Computed values

Q: What does BLYP give for Cs$_2$SrF$_4$ in I4/mmm (+1% biaxial strain in the (001) plane)?
A: The volume is 26 Å³ per atom.